DFT results

[Hf(C6H6O7)(H2O)5]2+ in water, dodecahedral, singlet, ligand bound by 1 alcohol OH and 2 carboxyl O, protonated at carboxyl O and coordinated alcohol O; ligand, in any protonation state: citrate by ωB97M-V/SMD//B3LYP-D4 with no outer waters -> minimum Wiberg bond order between Hf and a carboxyl O of the ligand 0.54, maximum Hf–O(carboxyl) Wiberg bond index (WBI) 0.59, Wiberg bond order from Hf to the ligand's alcohol OH 0.36, Hf–O_w Wiberg bond index (min) 0.35, largest Wiberg index between hafnium and any aqua ligand 0.43